With r2SCAN+rVV10, we obtain for Be-doped antipolar orthorhombic Pbca Hf0.5Zr0.5O2 with 3.12% Be on the cation sites and 1.56% charge-compensating O vacancies on the O sites (clamped to the polar phase's (001) plane at 0% biaxial strain, in its own lowest orientation, one quasi-random Zr16Hf15BeO63 cell) a mean Bader net atomic charge on beryllium of 1.76 e, a mean Bader net atomic charge on hafnium of 2.73 e, a mean Bader net atomic charge on zirconium of 2.69 e and a mean Bader net atomic charge on oxygen of -1.36 e.